{"formula": "reaction Sc(CH3)I2* + H* → ScI2* + CH4* on the Al/Sc-terminated Al3Sc(111) surface", "xc": "RPBE//rev-vdW-DF2", "remark": "this method puts whole depositions too far uphill", "ΔE of reaction with adsorbates at infinite separation [eV]": -0.17}
{"formula": "thermal ALD of IrSi on Si-terminated IrSi(011) (axes b < a < c) from Ir(CH2CHCH2)(CO)3, then Si3H8", "case": "doses: 10 Pa for 2 s then 100 Pa for 10 s, with 5 s purges", "xc": "a mean-field microkinetic model on optB88-vdW//rev-vdW-DF2 (worse than guessing on published processes)", "remark": "this model missed its lab check; growth from the precursor alone may be false; the model has no sink for the precursor's carbon, so any that stays limits growth; unlimited, CVD-like growth from an endless supply of gas, off the film's composition, with solid C favoured; the amount may depend on the film's assumed reach", "net growth per cycle (GPC) of Ir at 300 °C [atoms/nm²]": 20, "net growth per cycle (GPC) of Si at 300 °C [atoms/nm²]": 34}
{"formula": "dissociative electron attachment to gas-phase PFBr yielding Br⁻ and PF", "xc": "CCSD(T)//ωB97X-D3(BJ)", "remark": "not checked against measurements", "0 K thermochemical threshold energy [eV]": -0.51}
{"formula": "gaseous EtPO3H2", "case": "name: ethylphosphonic acid", "xc": "binary-encounter-Bethe (BEB) theory on Hartree-Fock orbitals with an ωB97M-V threshold", "remark": "not checked against measurements", "σ_ion (total, electron impact, 100 eV) [Å²]": 12.2, "σ_ion (total, electron impact, 200 eV) [Å²]": 10.2, "σ_ion (total, electron impact, 500 eV) [Å²]": 6.25, "σ_ion (total, electron impact, 1000 eV) [Å²]": 3.85}
{"formula": "YAG (Y3Al5O12)", "sg": "Ia-3d", "case": "B on Y's site, with the pure elements as reservoirs", "xc": "HSE06", "remark": "a hybrid suits this metal reservoir poorly; not checked against measurements", "defect formation energy E^f for a mid-gap Fermi level [eV]": 6.62, "thermodynamically stable charge state at EF = E_VBM + Eg/2 [e]": 0.00, "formation energy in the +3 charge state with the Fermi level at the valence band maximum [eV]": 5.22, "formation energy in the +1 charge state with the Fermi level at the valence band maximum [eV]": 5.57, "formation energy in the 0 charge state with the Fermi level at the valence band maximum [eV]": 6.62, "formation energy in the -2 charge state with the Fermi level at the valence band maximum [eV]": 18.57}
{"formula": "bare Mo(110) substrate", "case": "ordered monolayer of the carboxylic acid C13H26O2 (R-COOH → RCOO* + ½ H2, R = dodecyl), molecular coverage 4.77 nm⁻², 1 per periodic cell", "xc": "r2SCAN+rVV10 on rev-vdW-DF2 geometries", "remark": "this kind of calculation missed its lab check; such changes were mostly too negative; a carboxylate has bent over, and binds through its carbon too", "work-function modification Δϕ due to the coating [eV]": -0.94}
{"formula": "zinc-blende GaAs", "sg": "F-43m", "case": "As on Ga's site next to O on As's site, charge +1, atom: Ga with 1 O at 2.00 Å and 3 As at 2.44 to 2.51 Å, 2.0 Å from the defect", "xc": "PBEsol ΔSCF on r2SCAN geometries", "remark": "such values missed their lab check, which had only other elements; one k-point can split like atoms by about 0.3 eV", "ΔBE(Ga 2p) vs. defect-free bulk [eV]": 0.50}
{"formula": "zinc-blende BN", "case": "Sb_B defect, charge state +2, free-carrier scattering neglected, defect concentration 1 × 10²⁰ cm⁻³", "xc": "r2SCAN + T-matrix and Boltzmann transport", "remark": "this method missed its lab check on dopants that give free carriers; the defect's scattering is probably a little low", "average inverse phonon lifetime due to defects at 3 THz [ns⁻¹]": 3.8, "average inverse phonon lifetime due to defects at 4 THz [ns⁻¹]": 27, "average inverse phonon lifetime due to defects at 6 THz [ns⁻¹]": 910, "average inverse phonon lifetime due to defects at 8 THz [ns⁻¹]": 110, "average inverse phonon lifetime due to defects at 12 THz [ns⁻¹]": 75, "average inverse phonon lifetime due to defects at 16 THz [ns⁻¹]": 110}
{"formula": "wurtzite GaN with 8.33% In on the cation sublattice", "case": "fully relaxed, single Ga44In4N48 SQS", "xc": "HSE06", "remark": "the same calculation in r2SCAN+rVV10 missed its lab check", "high-frequency dielectric constant perpendicular to the c axis": 5.20, "εzz^∞ (z ∥ c)": 5.35}
{"formula": "gas-phase dissociation Zr(OiPr)⁻ → Zr + OiPr⁻", "xc": "ωB97M-V//ωB97X-D3(BJ)", "remark": "not checked against measurements; an atom's spin-orbit lowering may be too small", "energy change on dissociation at 0 K [eV]": 3.45}
{"formula": "gas-phase ion-pair formation e⁻ + GeMe3(CF3) → GeMe3⁺ + CF3⁻ + e⁻", "xc": "ωB97M-V//ωB97X-D3(BJ)", "remark": "not checked against measurements", "0 K thermochemical threshold energy [eV]": 8.01}
{"formula": "HfZrO4", "sg": "Pc", "case": "manganese interstitial migration, an ordered alloy, path: the lowest for long-range travel along one line, charge +3", "xc": "PBEsol", "remark": "a rival form or path lies close; the supercell may bias an open shell's anisotropy; not checked against measurements", "slope of migration energy vs. tensile biaxial strain in the (001) plane [meV/%]": -85, "strain sensitivity of the diffusion (migration) barrier, ∂Em/∂ε, uniaxial stress along [100], tension positive [meV/%]": -68}
{"formula": "CuI adsorbed on Cu(111)", "xc": "detailed balance with unit sticking on rev-vdW-DF2", "remark": "this method missed its lab check on binding energies", "log10(k_des/s⁻¹) at 200 °C": -11.3, "log10(k_des/s⁻¹) at 300 °C": -6.6, "log10(k_des/s⁻¹) at 400 °C": -3.3}
{"formula": "HBr-covered rutile TiO2(110) (3.5 HBr/nm², initially bare)", "case": "surface area of 1.15 nm² per cell", "xc": "r2SCAN+rVV10", "remark": "sensitive to the slab's thickness", "shift of the vacuum level from the unmodified surface, relative to the potential deep in the slab [eV]": 0.61}
{"formula": "gaseous Ni(OH)(Me-amd)⁺", "case": "quartet, cation of: (N,N'-dimethylacetamidinato)(hydroxo)nickel", "xc": "B2GP-PLYP-D3(BJ)//ωB97X-D3(BJ)", "remark": "the doublet is spin-contaminated, so the true gap may differ much; a ground state's spin is unsure", "electronic energy of the doublet relative to the quartet [eV]": 0.06}
{"formula": "Nb5Ga4", "sg": "P63/mcm", "case": "r²SCAN geometry", "xc": "PBEsol + Boltzmann transport with a constant mean free path", "remark": "not checked against measurements", "three-axis average of the transverse orbital MR at a field-mean free path product of 100 T nm [%]": 5.2, "three-axis average of the transverse orbital MR at a field-mean free path product of 1000 T nm [%]": 100, "orbital contribution to the longitudinal magnetoresistance at Bλ = 100 T nm, averaged over x, y and z [%]": 2.5, "orbital contribution to the longitudinal magnetoresistance at Bλ = 1000 T nm, averaged over x, y and z [%]": 28}
{"formula": "lone Co atom on a substrate-free pristine InSe single layer", "xc": "RPBE on r2SCAN+rVV10 geometries", "remark": "not checked against measurements", "penetration barrier through the sheet from the most stable site [eV]": 1.12}
{"formula": "sphalerite-type AlN with Ca and Ta occupying 4.17% and 2.08% of the cation sublattice, respectively", "case": "fully relaxed, single Al45Ca2TaN48 SQS", "xc": "r2SCAN+rVV10", "effective CN of Al": 4.0, "mean bond distance of Al to its bonded neighbours [Å]": 1.895, "effective CN of Ta": 4.0, "mean bond distance of Ta to its bonded neighbours [Å]": 1.940, "effective CN of Ca": 4.0, "mean bond distance of Ca to its bonded neighbours [Å]": 2.208}
{"formula": "gaseous GaH(NMe2)2", "case": "name: bis(dimethylamido)hydridogallium", "xc": "PBE0-D3(BJ)//ωB97X-D3(BJ)", "remark": "not checked against measurements; the ion is at best metastable", "adiabatic EA [eV]": 0.02, "VDE (anion) [eV]": 1.15}
{"formula": "amorphous In-Ga-Zn-O (In:Ga:Zn = 4:2:3)", "case": "O atom (bonded to 1 In, 1 Ga and 1 Zn at 1.82 to 2.11 Å), sample 6, generated by quenching, no defect introduced", "xc": "r2SCAN", "remark": "such values missed their lab check; a learned potential made the glass", "¹⁷O quadrupole coupling constant (C_Q) [MHz]": 4.42, "electric-field-gradient (EFG) asymmetry η": 0.77}
{"formula": "NaPd3Si2", "sg": "Imm2", "case": "at the r2SCAN equilibrium geometry, lattice constants ordered c < a < b", "xc": "LAK", "areal ballistic conductance for transport normal to the (001) plane [×10¹⁵ S/m²]": 0.225, "areal ballistic conductance for transport normal to the (100) plane [×10¹⁵ S/m²]": 0.209, "areal ballistic conductance for transport normal to the (010) plane [×10¹⁵ S/m²]": 0.245, "areal ballistic conductance for transport normal to the (110) plane [×10¹⁵ S/m²]": 0.237, "areal ballistic conductance for transport normal to the (101) plane [×10¹⁵ S/m²]": 0.235, "areal ballistic conductance for transport normal to the (011) plane [×10¹⁵ S/m²]": 0.235}
{"formula": "freestanding HfO2 membrane with (010) faces and 8 cation layers, derived from the polar oIII polymorph (Pca2_1)", "case": "polar along c, each face carrying 2 H2O per 26 Å² surface cell", "xc": "LDA on r2SCAN+rVV10 geometries", "remark": "the same calculation in r2SCAN+rVV10 missed its lab check", "surface energy γ (mean of both faces, relative to the crystal and free H2O at 0 K) [J/m^2]": -0.50, "energy of adsorption on the initially bare film, per H2O (negative when energetically favoured) [eV]": -2.159}
{"formula": "CoSi2", "sg": "Fm-3m", "case": "W_i defect", "xc": "RPBE", "remark": "not checked against measurements", "formation energy relative to the most stable W site in the extreme Co-rich limit, where a native defect has zero formation energy [eV]": 0.15, "formation energy relative to the most stable W site in the extreme Si-rich limit, where a native defect has zero formation energy [eV]": 0.00, "relative formation energy of W (most stable site = 0) at chemical potentials midway between the two limits [eV]": 0.00}
{"formula": "gaseous MoO2Cl(OMe)", "case": "name: chloro(methoxo)dioxomolybdenum", "xc": "binary-encounter-Bethe (BEB) theory on Hartree-Fock orbitals with an ωB97M-V threshold", "remark": "not checked against measurements; Hartree-Fock's electronic state may differ from DFT's", "σ_ion (total, electron impact, 12 eV) [Å²]": 0.0918, "σ_ion (total, electron impact, 15 eV) [Å²]": 0.852, "σ_ion (total, electron impact, 20 eV) [Å²]": 3.24, "σ_ion (total, electron impact, 30 eV) [Å²]": 7.39, "σ_ion (total, electron impact, 50 eV) [Å²]": 11.3, "σ_ion (total, electron impact, 70 eV) [Å²]": 12.6}